Computed values

Q: What does r2SCAN give for the Ni_Cu substitutional defect at the (112) symmetric [1-10]-tilt grain boundary in θ-CuAl<sub>2</sub> (on the most open Cu site of the GB, 1 solute/0.83 nm²) (remark: not checked against measurements)?
A: The solute segregation energy, referenced to a substitutional site in bulk CuAl<sub>2</sub> (negative values favour segregation) is 0.10 eV.

Q: What does HSE06 on r2SCAN geometries give for a Zn atom (bonded to 4 O; 2.68 Å from the defect) at interstitial H (charge -1; as a hydroxyl; nearest metals Zn at 2.2 Å, In at 2.3 Å, In at 2.4 Å, In at 2.6 Å and Zn at 2.7 Å) in amorphous In-Zn oxide (In:Zn = 2:1) (remark: such values missed their lab check; a learned potential made the glass; it may ionize in a larger cell; metals trap two of the electrons, and in HSE06 such forms are almost never as stable as charge +1; includes a lasting rearrangement of the glass)?
A: The C_Q (e²qQ/h) of ⁶⁷Zn is -27.5 MHz.

Task: estimate the HSE06 result for Ti<sub>i</sub> migration in cubic Y<sub>2</sub>O<sub>3</sub> (Ia-3) (path: the lowest for long-range travel, charge +4) (remark: depends on the cell's size; not checked against measurements).
Answer: lowest principal component of the activation elastic dipole tensor, transition state minus the orientation average of the ground state (positive if the crystal expands) -14.7 eV, ΔP<sub>2</sub> (ΔP<sub>1</sub> ≤ ΔP<sub>2</sub> ≤ ΔP<sub>3</sub>), principal values of the saddle-point elastic dipole minus the orientation-averaged ground-state dipole, positive = expansive -0.5 eV and largest principal value of the saddle-point elastic dipole tensor relative to the orientationally averaged ground-state dipole tensor (positive for lattice expansion) 12.3 eV

Task: estimate the one-shot HSE06 on r2SCAN+rVV10 orbitals and geometries result for a free-standing (112) film of 7 cation layers cut from tetragonal (P42/nmc) Hf0.5Zr0.5O2 (indexed on a 3.6 × 3.6 × 5.2 Å cell, Hf and Zr in alternate planes, bare) (remark: not checked against measurements; it may have no barrier to the lower form; only metastable; the k-mesh can miss a band edge).
Answer: ionization potential (IP) at the face with the higher vacuum level 7.37 eV, surface ionization potential on the side where the vacuum level lies lower 7.24 eV, electron affinity E<sub>ea</sub> of the termination with the higher vacuum energy 2.10 eV and electron affinity (EA) on the lower-vacuum-level side 1.97 eV

Q: What does r2SCAN+rVV10 give for the band of the Si-O stretch of OH bonded to Al and Si (one mode per cell) at the reacting site after the step O-SiMe3* + Al2Me6 → O-Al2Me5* + SiMe4 (earlier: SiMe3(NMe2) binds at O-H and loses NMe2 as HNMe2) on hydroxylated α-cristobalite SiO<sub>2</sub>(101) (single silanols, 4.9 OH/nm²) (1.6 nm² surface cell) (remark: not checked against measurements; the product may have lower forms)?
A: The surface-normal component of the infrared intensity per cell is 36 km/mol.

Task: estimate the HSE06 result for N_O-F complex near the a-Al<sub>2</sub>O<sub>3</sub>/a-InGaZnO<sub>4</sub> interface (0.2 angstroms inside the InGaZnO<sub>4</sub> (amorphous) from interface 1) (remark: one site in one model; the glass itself may hold the carrier; includes a wider rearrangement of the stack; an unsure charge correction; its depth differs with its charge; this method missed its lab check).
Answer: (+6/+4) charge transition level above the VBM of amorphous InGaZnO<sub>4</sub> 0.90 eV

Q: What does HSE06 on r2SCAN+rVV10 geometries give for GaN (wurtzite), Ca content 8.33% and Hf content 8.33% of cation sites ((0001) film, 0% biaxial strain, Ga<sub>40</sub>Ca<sub>4</sub>Hf<sub>4</sub>N<sub>48</sub> SQS cell, homogeneous polarization switching via the h-BN-like structure) (remark: not checked against measurements)?
A: The activation barrier for ferroelectric switching is 446.7 meV per formula unit.

Task: estimate the r2SCAN+rVV10 result for the etch step F2(g) → F (on a further Ge) + F (on its neighbour Ge and a further Ge), with the surface's Ge-Ge parted (the first reaction of F2 near the Si-Ge back bond of (*Ge)2SiF2; once the site has reacted with 1 F2) on Si<sub>0.5</sub>Ge<sub>0.5</sub>(100) 2×1 with a single F bonded to each dimer atom (near the site: one Ge atom starts bonded to Si at 2.37, Ge at 2.43, Ge at 2.44, Ge at 2.44 Å, 1.22 nm² cell) (remark: not checked against measurements; one random arrangement of the alloy).
Answer: pre-reaction adsorption energy, negative for a bound state -0.23 eV and reaction energy referenced to the separated reactants -4.68 eV

Task: estimate the LAK on r2SCAN geometries result for cubic SiC (3C, F-43m) doped with 7.6×10²⁰ cm⁻³ Zn (1.56% of the Si sites) (without spin-orbit coupling, periodic arrangement of neutral dopant atoms, undoped bulk r2SCAN cell dimensions) (remark: not checked against measurements; the valence band edge is ill-defined).
Answer: doping-induced valence-band-edge shift ΔE<sub>v</sub> for the lowest split component (majority spin) -0.204 eV, spectral weight of the lowest majority-spin VBM-derived level 40 %, change in energy with doping of the next-to-lowest level split from the top of the valence band, for majority spin 0.168 eV and majority-spin spectral weight of the second-lowest level of the split valence band edge 57 %

Q: What does LAK on r2SCAN geometries give for a Zn atom (bonded to 4 O; 2.16 Å from the defect) at interstitial H (charge -1; as a hydroxyl; nearest metals Zn at 2.2 Å, Zn at 2.4 Å, Zn at 2.4 Å, Zn at 2.4 Å and Zn at 2.7 Å) in amorphous Ga-Zn oxide (Ga:Zn = 1:2) (remark: such values missed their lab check; a learned potential made the glass; metals trap two of the electrons, and in HSE06 such forms are almost never as stable as charge +1; includes a lasting rearrangement of the glass)?
A: The C_Q (e²qQ/h) of ⁶⁷Zn is -13.3 MHz.

Task: estimate the DD-PBE0 on HSE06 geometries result for F on O's site next to N on O's site in monoclinic ZrO2 (P21/c) (charge +1, spin 1/2, on the O site with 3 Zr at a mean 2.09 Å and the O site with 3 Zr at a mean 2.09 Å, about C1 symmetry, nucleus: N with 3 Zr at 2.13 to 2.20 Å, part of the defect and with the most spin) (remark: this charge is never the stable one).
Answer: isotropic part of the nitrogen-14 hyperfine tensor 15.7 MHz, ¹⁴N anisotropic hyperfine constant b (A∥ = a + 2b) 36.1 MHz, ¹⁴N nuclear quadrupole coupling constant 6.36 MHz and spin density integrated over the atom's Voronoi cell 0.846 electrons

Task: estimate the harmonic transition-state theory on rev-vdW-DF2 result for Ir(CO)<sub>3</sub>(a) → Ir(CO)<sub>2</sub>(a) + CO(a) on the iridium (100) surface (remark: this method missed its lab check on barriers).
Answer: decadic logarithm of the forward rate coefficient in s⁻¹ at 200 °C 11.8, decadic logarithm of the forward rate coefficient in s⁻¹ at 300 °C 12.2, decadic logarithm of the forward rate coefficient in s⁻¹ at 400 °C 12.4 and log10 of the reverse rate constant in s⁻¹ at 300 °C, per site at unit coverages 8.9

Task: estimate the HSE06 on r2SCAN geometries result for an In atom (bonded to 5 O; to 6 O without the defect; 2.57 Å from the defect) at interstitial H (charge -1; as a hydroxyl; nearest metals In at 2.6 Å, In at 2.7 Å, In at 2.7 Å, In at 3.0 Å and In at 3.1 Å) in amorphous In-Ga-Zn oxide (In:Ga:Zn = 4:1:1) (remark: such values missed their lab check, which had only other elements; a learned potential made the glass; it may ionize in a larger cell; metals trap two of the electrons, and in HSE06 such forms are almost never as stable as charge +1).
Answer: quadrupole coupling constant C_Q of ¹¹⁵In 248 MHz

Task: estimate the r2SCAN result for the Ti_Hf substitutional defect in the Mo(110)/m-HfO<sub>2</sub>(010)/Mo(110) heterostructure (d = 2.6 Å from the electrode's outermost plane, interface 1, 1 Mo + 5 O coordination, 9.4×10¹³ cm^-2) (remark: one site in one model).
Answer: electron transfer to the electrode from the defect (QTAIM/Bader), number of electrons -0.17, minimum bond length at the Ti atom (Ti–O bond) 1.950 Å and Bader charge of the Ti atom 1.99 e

Q: What does r2SCAN+rVV10 give for one H2O molecule in non-crystalline CaMgSi<sub>2</sub>O<sub>6</sub> (lowest-energy interstitial site of one cell, centre 0.99 Å from the nearest pristine host atom, shortest contact with the host H···O 1.41 Å, static configuration) (remark: a learned potential made the glass; bonds of the glass change; for the intact gas, which may also react with the glass)?
A: The harmonic vibrational frequency of the guest's highest mode with the glass atoms frozen is 3250 cm-1, the 2nd highest guest harmonic frequency in the frozen-host approximation is 2150 cm-1, the 3rd highest harmonic eigenfrequency of the guest with the glass immobilised is 1610 cm-1, the harmonic vibrational frequency of the guest's 4th highest mode with the glass atoms frozen is 1140 cm-1, the harmonic vibrational frequency of the guest's 5th highest mode with the glass atoms frozen is 930 cm-1 and the harmonic vibrational frequency of the guest's 6th highest mode with the glass atoms frozen is 820 cm-1.

Q: What does r2SCAN give for a Zn atom (bonded to 4 O; 3.31 Å from the defect) at an O vacancy holding one H (charge -1; as H on metal; the missing O was bonded to 1 In and 2 Zn; nearest metals Zn at 1.6 Å, Zn at 1.8 Å, In at 1.8 Å, Zn at 2.8 Å and In at 2.9 Å) in amorphous In-Ga-Zn oxide (In:Ga:Zn = 1:1:4) (remark: not checked against measurements; a learned potential made the glass; metals trap two of the electrons, and in HSE06 such forms are almost never as stable as charge +1; without the cell's charged background, about 0.2 eV higher per unit of positive charge; with the core hole its sign may differ)?
A: The Zn 1s binding energy shift without final-state effects, relative to the Zn average in the defect-free film is 0.06 eV and the initial-state chemical shift of the Zn 1s XPS binding energy from the same atom's defect-free value is -0.07 eV.